First-principles data

Compound & Symmetry & System & Functional & Remark & Result \\
\hline
VS2 & - & sheet & DFT-PBE & - & magnetization M 0.32 μ_B/atom \\
Li$_{4}$Nb$_{3}$Ti & Im$\bar{3}$m & biaxially strained by -2% in the (111) plane & DFT-PBEsol & - & a 6.139 Å; calculated density 5.090 g cm⁻³; average nearest-neighbor distance 2.637 Å; shortest Li nearest-neighbour distance 2.637 Å; largest Li–ligand distance in the first coordination shell 2.721 Å; ε$_{⊥}$ (normal to the (111) plane) 1.517 % \\
Ga$_{5}$AlN$_{6}$ & P31m & - & RPBE & doubtful: it includes the strain energy of another functional's geometry & E$_{f}$ -0.40 eV per atom \\
MnCoB2 & Pmn21 & +1% uniaxial strain along [100] & DFT-PBEsol & - & average volume per atom 7.8 A^3/atom \\